formula & space group & system & theory & remark & result \\
\hline
intermetallic WAl$_{12}$(310) surface & Im$\bar{3}$, cubic & slab: large & r2SCAN meta-GGA & - & E$_{ad}$ of F using r²SCAN -1.84 eV \\
Sc$_{2}$Th$_{2}$CN$_{3}$ & R$\bar{3}$m, rhombohedral & - & r2SCAN meta-GGA & - & formation enthalpy -1.5 eV per atom \\
palladium telluride Pd$_{9}$Te$_{4}$ & P2$_{1}$/c, monoclinic & - & r2SCAN meta-GGA & - & formation enthalpy -0.3 eV per atom \\
beta-Rb$_{2}$C$_{2}$O$_{4}$(201) surface & - & - & r2SCAN meta-GGA & - & surface energy σ 0.2 J/m² \\
MgTi3O6 & R3 & - & r2SCAN meta-GGA & - & average volume per atom 10 Å3/atom \\
indium hafnium iodide In$_{2}$HfI$_{6}$ & P2$_{1}$/c, monoclinic & Te substituting for I & the study of a defect in DD-RSH-CAM (on r²SCAN+rVV10's structures) & - & E$_{C}$ − E$_{D}$ (DD-RSH-CAM) 1.66 eV; DD-RSH-CAM acceptor transition level of the defect relative to the valence band maximum 0.94 eV; deepest defect level from the nearest band edge (DD-RSH-CAM) 0.94 eV \\
magnesium niobium oxide MgNbO$_{3}$ & P$\bar{1}$, triclinic & - & r²SCANh & - & net magnetic moment μ 0.0 μB/atom \\
Ni3CuGe4 & Pm & (011) surface & r2SCAN meta-GGA & on the first side of (011), next to Ge and Ni & E$_{ads}$(dissociated H$_{2}$, adjacent fragments, r2SCAN) -0.15 eV \\
lanthanum palladium germanide La$_{2}$Pd$_{3}$Ge$_{5}$ & Ibam, orthorhombic & (101)-oriented surface & r2SCAN meta-GGA & - & vacuum work function 3.9 eV \\
intermetallic Pd$_{7}$Al$_{13}$ & P3m1, trigonal & interstitial He & r2SCAN meta-GGA & - & change in the cell's net magnetic moment due to a single helium interstitial 0.00 Bohr magnetons \\
magnesium indium selenide MgIn$_{2}$Se$_{4}$ & I$\bar{4}$, tetragonal & (100)-oriented surface & r²SCAN+rVV10 & - & surface energy σ 0.7 J/m² \\
bismuth iridium molybdenum oxide Bi$_{5}$Ir$_{3}$Mo$_{12}$O$_{48}$ & R3, rhombohedral & - & r2SCAN meta-GGA & - & average volume per atom 20 Å3/atom \\
intermetallic Yb$_{6}$Cu$_{22}$Al & Fm$\bar{3}$m, cubic & - & r2SCAN meta-GGA & - & G 47 GPa; modulus of elasticity 121 GPa \\
K2ScTe2 & P-3m1 & - & r²SCAN+rVV10 & - & calculated density 3.22 g/cm3; decomposition energy ΔE$_{d}$ (compound minus competing phases) 108 meV atom⁻¹; atomisation energy per atom 3.38 eV per atom; N(E$_{F}$) 0.32 per eV per atom \\
indium technetium oxide In$_{31}$TcO$_{32}$ & P4mm, tetragonal & - & r2SCAN meta-GGA & - & calculated density 5.93 g/cm3; decomposition energy ΔE$_{d}$ (compound minus competing phases) 45 meV atom⁻¹; atomisation energy per atom 4.19 eV per atom \\
vanadium palladium carbide V$_{4}$Pd$_{2}$C$_{3}$ & P$\bar{3}$m1, trigonal & (0001)-oriented surface & RPA, on RPBE's structures & - & CO adsorption energy E$_{ads}$ calculated within the random-phase approximation (RPA) -0.63 eV \\
Na3W4O12 & Im-3 & - & r2SCAN meta-GGA & - & K$_{0}$ 156 GPa \\
ordered Cd$_{0.2}$Zn$_{0.8}$O(010) surface & Pna2$_{1}$, orthorhombic & - & r2SCAN meta-GGA & - & surface energy σ 1.1 J/m² \\
magnesium tin telluride MgSn$_{2}$Te$_{4}$ & R$\bar{3}$m, rhombohedral & - & r²SCAN+rVV10 & - & K$_{0}$ 34 GPa \\
Rb$_{4}$Ag$_{2}$H$_{3}$I$_{4}$F$_{5}$ & P1, triclinic & - & r²SCAN+rVV10 & - & formation enthalpy -1.7 eV per atom \\
ScZr$_{19}$Sb$_{12}$N$_{3}$Br & P312, trigonal & - & r2SCAN meta-GGA & - & average volume per atom 21 Å3/atom \\
SnGeO$_{2}$F$_{4}$ & P$\bar{1}$, triclinic & - & HSE06 hybrid DFT & - & calculated E$_{g}$^dir 4.85 eV; calculated band gap with SOC 4.77 eV \\
cadmium beryllium telluride Cd$_{2}$BeTe$_{3}$ & P2$_{1}$/c, monoclinic & - & a search for surface states (r²SCAN+rVV10) & may differ on a face or cut of like energy & calculated intrusion of empty surface bands into the bulk gap 0.00 eV; calculated energy by which filled surface states extend into the bandgap 0.00 eV; calculated total in-gap energy width of surface states 0.00 eV \\
BiHf$_{3}$Si$_{3}$BO$_{16}$ & P$\bar{4}$m2, tetragonal & - & HSE06 hybrid DFT & - & calculated band gap with SOC 2.13 eV \\